Calculated properties

Cs$_2$Ag$_2$TiS$_4$ (#132), Zr substitutional on Ti, on 1 of 4 sublattice sites by SevenNet-0+D3(BJ) (machine-learned potential) => energy of substitution -0.13 eV
TiCo2Al2 (I4/mmm), Pb substituting for Al, 1 in 10 by AM05 (remark: doubtful: it includes the strain energy of another functional's geometry) => energy of substitution 2.06 eV
Nb$_2$PtSi$_2$ (#12), Co substitutional on Pt, on 1 of 6 sublattice sites by GAM (remark: doubtful: it includes the strain energy of another functional's geometry) => energy of substitution -0.19 eV
CsRbTl$_2$I$_4$ (#10), In substitutional on Tl (site 1 of 2), on 1 of 8 sublattice sites by DFT-HSE06 => energy of substitution 0.49 eV
Hf$_3$Zr$_3$C$_2$N$_4$ (#156), O substitutional on C (next to 6 Zr), on 1 of 6 sublattice sites by rMS-RPBEl (remark: doubtful: it includes the strain energy of another functional's geometry) => energy of substitution -3.04 eV
Pt8Au (I4/mmm), Pd substituting for Pt (next to 1 Au and 11 Pt), 1 in 24 by DFT-PBEsol => energy of substitution -0.12 eV
Sc$_3$Sb$_2$Te (#12), As substitutional on Sb, on 1 of 10 sublattice sites by DFT-r2SCAN => energy of substitution -0.86 eV
Mg2Cd3S5 (R3m), Ag substituting for Mg (site 1 of 2), 1 in 8 by DFT-r2SCAN => energy of substitution 4.10 eV
Ir$_2$Ga$_9$ (#7), Zn substitutional on Ga (site 4 of 9), on 1 of 36 sublattice sites by PET-OMat-S (machine-learned potential) => energy of substitution 0.18 eV
GeS (germanium(II) sulfide) (#160), O substitutional on S, on 1 of 16 sublattice sites by DFT-PBEsol => energy of substitution -0.89 eV
Pt4S3Se3Te2 (P1), Ga substituting for Pt (next to 5 S and 1 Se), 1 in 8 by DFT-PBEsol (remark: doubtful: it includes the strain energy of another functional's geometry) => energy of substitution -0.59 eV
AlB2-type magnesium diboride (#191), Nb substitutional on Mg, on 1 of 8 sublattice sites by SCAN (remark: doubtful: it includes the strain energy of another functional's geometry) => energy of substitution -1.52 eV
Ba$_2$CuO$_3$ (#71), Bi substitutional on Cu, on 1 of 5 sublattice sites by PET-OMAD-S (machine-learned potential) => energy of substitution 0.14 eV
SrMgAl$_4$ (#164), Cd substitutional on Mg, on 1 of 9 sublattice sites by TM (remark: doubtful: it includes the strain energy of another functional's geometry) => energy of substitution 0.40 eV
TaB$_2$ (tantalum diboride) (#164), Zn substitutional on Ta, on 1 of 18 sublattice sites by MS0 (remark: doubtful: it includes the strain energy of another functional's geometry) => energy of substitution 2.32 eV
TaNb5C3 (R3), Ti substituting for Ta, 1 in 4 by vdW-DF2 => energy of substitution -0.14 eV